* OsScSi (P-62m, No. 189), (11-21) slab: r2SCAN (remark: on the ScSi side of (11−21), nearest to Os and Si) E$_a$(N$_2$* dissociation, r2SCAN) 0.83 eV, r2SCAN energy of N$_2$ fragments coadsorbed on neighboring sites -2.19 eV
* AlRu$_2$Y$_2$ (C2/c, No. 15), (11-1) slab: r2SCAN (remark: on (11−1), nearest to Ru) E$_a$(N$_2$* dissociation, r2SCAN) 1.15 eV, r2SCAN saddle-point energy for N$_2$ dissociation -0.77 eV, r2SCAN energy of N$_2$ fragments coadsorbed on neighboring sites -2.36 eV